Calculations on BaHfSe₂ (space group R3m) with PBEsol yield a ρ of 5.818 g/cc, a mean distance to the closest neighbouring atom of 2.674 Å, a length of lattice vector a of 4.437 Å, a unit cell dimension c of 23.80 Å and a mean distance between the Se site and its first-shell neighbors of 2.577 Å.

With r2SCAN, we obtain for LiAlHf₂O₆ (space group Pmm2) a ρ of 6.461 g/cc, a mean distance to the closest neighbouring atom of 1.959 Å, a length of lattice vector a of 3.417 Å, a b lattice parameter of 9.183 Å, a unit cell dimension c of 3.987 Å and a ⟨d⟩ from the Hf site to its 4 NNs of 2.009 Å.